DFT results

An F atom (in F4S, which has no bond to the surface; bonded to S; one of 2 alike) of reacted SF6 (split into F4S (with no bond to the surface) and 2 × F (on Si)) on dimerized Si(100) (2×1) fully covered by OH/H pairs, one per dimer, with the OH groups in line along one side of the row (surface coverage 0.85 nm⁻²) was studied in r2SCAN+rVV10 (remark: other products may be lower), where its F–S bond length equals 1.56 Å and its vertical offset Δz from the highest non-H atom of the pre-adsorption surface equals 2.5 Å.
Within r2SCAN+rVV10, an F atom (in F2S; bonded to S; one of 2 alike) of reacted SF4 (split into F2OS (with O from the slab, with no bond to the surface), HF (with H from the slab, with no bond to the surface) and F (on Al)) on amorphous Al2O3 with 7.2 OH per nm² (coverage 0.90 per nm²) (remark: one small patch, and a learned potential made the glass; the surface is metastable, as it has a lower form; other products may be lower) is found to have a F–S bond length of 1.60 Å and a vertical offset Δz from the highest non-H atom of the pre-adsorption surface of 0.8 Å.